Computed values

r2SCAN+D3(BJ) predicts that a neutral Se vacancy (site 1 of 2) in Pt2S2SeTe (space group Cm) (36-atom cell) has an average outward displacement of the defect's nearest neighbors of 0.007 Å and a displacement d<sub>max</sub> of the most displaced host atom of 0.063 Å.
DFT (r2SCAN) gives a neutral V<sub>Ir</sub> center (next to 4 Ir and 6 Si) in monoclinic Ir<sub>3</sub>PtNi<sub>4</sub>Si<sub>8</sub> (space group Pm, #6) (32-atom cell) an average outward displacement of the defect's nearest neighbors of -0.080 Å and a displacement d<sub>max</sub> of the most displaced host atom of 0.168 Å.
DFT (PBEsol) predicts that a neutral Mg-on-Co antisite (next to 6 Co, 3 Mg and 5 Ti) in MgTi3Co4 (space group R-3m) (32-atom cell) has an average outward displacement of the defect's nearest neighbors of 0.053 Å and a displacement d<sub>max</sub> of the most displaced host atom of 0.125 Å.
DFT (PBEsol) gives a neutral In<sub>Sr</sub> center in orthorhombic SrCuInS<sub>3</sub> (space group Cmcm, #63) (36-atom cell) an average outward displacement of the defect's nearest neighbors of 0.004 Å and a displacement d<sub>max</sub> of the most displaced host atom of 0.163 Å.
DFT (r2SCAN) gives a neutral Sc-on-Pt antisite (site 2 of 2) in ScPt2Zn (space group I-4m2) (36-atom cell) an average outward displacement of the defect's nearest neighbors of 0.045 Å and a displacement d<sub>max</sub> of the most displaced host atom of 0.163 Å.
hybrid DFT (HSE06) gives a neutral V<sub>S</sub> center in triclinic ZnIn<sub>2</sub>SSe<sub>3</sub> (space group P1, #1) (35-atom cell) an average outward displacement of the defect's nearest neighbors of -0.066 Å and a displacement d<sub>max</sub> of the most displaced host atom of 0.659 Å.
DFT (r2SCAN) gives a neutral v<sub>V</sub> center in triclinic Mn<sub>2</sub>V<sub>2</sub>O<sub>7</sub> (space group P-1, #2) (66-atom cell) an average outward displacement of the defect's nearest neighbors of 0.256 Å and a displacement d<sub>max</sub> of the most displaced host atom of 0.905 Å.
DFT (r2SCAN) predicts that a neutral Sc vacancy (site 1 of 2) in Sc2S3 (space group C2/c) (30-atom cell) has an average outward displacement of the defect's nearest neighbors of 0.049 Å and a displacement d<sub>max</sub> of the most displaced host atom of 0.098 Å.
DFT (r2SCAN) gives a neutral Mo<sub>Ta</sub> center (next to 1 Mo, 2 Ta and 5 W) in monoclinic Ta<sub>2</sub>W<sub>4</sub>Mo (space group Cm, #8) (28-atom cell) an average outward displacement of the defect's nearest neighbors of -0.021 Å and a displacement d<sub>max</sub> of the most displaced host atom of 0.030 Å.
DFT (r2SCAN) gives a neutral Nb<sub>V</sub> center (next to 8 V) in tetragonal NbV<sub>5</sub>Mo<sub>2</sub> (space group I4/mmm, #139) (32-atom cell) an average outward displacement of the defect's nearest neighbors of 0.046 Å and a displacement d<sub>max</sub> of the most displaced host atom of 0.046 Å.
DFT (r2SCAN) predicts that a neutral V<sub>Ca</sub> center in trigonal Ca<sub>3</sub>Ag<sub>3</sub>As<sub>2</sub>Sb (space group P31m, #157) (27-atom cell) has an average outward displacement of the defect's nearest neighbors of -0.049 Å and a displacement d<sub>max</sub> of the most displaced host atom of 0.301 Å.
DFT (r2SCAN) gives a neutral V<sub>Rb</sub> center in orthorhombic Rb<sub>2</sub>ZnPo<sub>2</sub> (space group Ibam, #72) (30-atom cell) an average outward displacement of the defect's nearest neighbors of -0.007 Å and a displacement d<sub>max</sub> of the most displaced host atom of 0.169 Å.
DFT (r2SCAN) gives a neutral Al vacancy in CaCu2AlS4 (space group I-42m) (32-atom cell) an average outward displacement of the defect's nearest neighbors of -0.027 Å and a displacement d<sub>max</sub> of the most displaced host atom of 0.207 Å.
DFT (r2SCAN) predicts that a neutral Si vacancy in BaAg2SiSe2Te2 (space group C2) (32-atom cell) has an average outward displacement of the defect's nearest neighbors of -0.333 Å and a displacement d<sub>max</sub> of the most displaced host atom of 1.249 Å.
DFT (r2SCAN) gives a neutral Y<sub>Mg</sub> center in cubic MgYHgTl (space group F-43m, #216) (32-atom cell) an average outward displacement of the defect's nearest neighbors of 0.020 Å and a displacement d<sub>max</sub> of the most displaced host atom of 0.093 Å.
DFT (r2SCAN) gives a neutral V<sub>Ag</sub> center in rhombohedral Sc<sub>4</sub>AuAg<sub>2</sub>In (space group R-3m, #166) (32-atom cell) an average outward displacement of the defect's nearest neighbors of -0.038 Å and a displacement d<sub>max</sub> of the most displaced host atom of 0.123 Å.